DFT results

Q: What does PET-MAD-S 1.6 (machine-learned potential) give for B5N3P2 [R3m]?
A: The lowest optical phonon frequency at Γ (imaginary shown as negative) is 182.5 cm-1.

Q: What does r²SCAN give for orthorhombic ordered InTe₀.₅S₀.₅ [Fmmm] (-1.6% uniaxial deformation along [001])?
A: The lattice parameter a is 7.002 Å, the b is 11.81 Å, the lattice parameter c is 11.58 Å, the mass density is 5.401 g cm⁻³, the average nearest-neighbor distance is 2.827 Å and the distance from sulfur to the closest atom in its first coordination shell is 2.503 Å.

Task: estimate the PBE result for rhombohedral lead zinc telluride (PbZnTe₂) [R-3m] (remark: doubtful: it includes the strain energy of another functional's geometry).
Answer: formation energy per atom -0.24 eV atom⁻¹

Task: estimate the r²SCAN result for Ba5ZrV4O15 [P1].
Answer: total magnetic moment per atom 0.16 μ_B/atom

Task: estimate the PBEsol result for Cd3ZnTe2Se2 [Pm] (-2.25% biaxial strain in the (001) plane, other dimensions held).
Answer: m_e* 0.07 m_e

Q: What does LDA give for orthorhombic NbTaCSi [Pmm2]?
A: The formation energy per atom is -0.21 eV atom⁻¹.

Task: estimate the r²SCAN result for TaP [P-6m2].
Answer: mass density 11.13 g cm⁻³, average nearest-neighbor distance 2.533 Å, lattice parameter a 3.318 Å, lattice parameter c 3.315 Å and average Ta-site bond length (6 nearest neighbors) 2.533 Å
In the lab, TaP (tetragonal, I41md) shows a density of 11.15 g/cm³.

Task: estimate the LDA (VWN) result for trigonal hafnium tungsten niobium carbide (HfW₄NbC₆) [P3m1].
Answer: DOS within ~0.4 eV of E_F 0.430 states/eV per atom

Task: estimate the PET-OMat-S (machine-learned potential) result for tetragonal V₂CN [P4/mmm] (-2.4% isotropic strain within the (110) plane).
Answer: V/N 8.6 Å^3/atom

Task: estimate the PBEsol result for trigonal Hf₆CO [P312].
Answer: V/N 17.2 Å^3/atom

Q: What does LDA give for monoclinic scandium indium gallium nitride (Sc₃InGa₂N₆) [C2]?
A: The V/N is 10.6 Å^3/atom.

Q: What does PBE+U give for tetragonal barium chromium fluoride (BaCr₂F₈) [I422]?
A: The lattice parameter a is 5.210 Å and the lattice parameter c is 12.49 Å.

Task: estimate the PBE result for orthorhombic vanadium niobium oxide (VNbO₄) [Pmma] (-1.5% uniaxial deformation along [010]).
Answer: DOS within ~0.4 eV of E_F 0.414 states/eV per atom, spin polarisation of the electronic states near the Fermi level 50.37 %, largest on-site spin moment 1.079 Bohr magnetons, energy difference ΔE with respect to the unstrained lattice 2.420 meV per atom and tension-positive uniaxial stress -2.765 GPa

Task: estimate the PBE result for monoclinic Cd₆HgSeTe₆ [Cm] (remark: doubtful: the gap is so narrow that the bands may be inverted).
Answer: m_e* 0.03 m_e

Q: What does PET-OMAD-S (machine-learned potential) give for rhombohedral intermetallic IrAl₃ [R-3m] (-0.8% uniaxial deformation along [1-100])?
A: The energy difference ΔE with respect to the unstrained lattice is 0.501 meV per atom and the tension-positive uniaxial stress is -1.337 GPa.

Q: What does PBEsol give for orthorhombic intermetallic AuAg₂Sn [Ama2]?
A: The V/N is 18.3 Å^3/atom.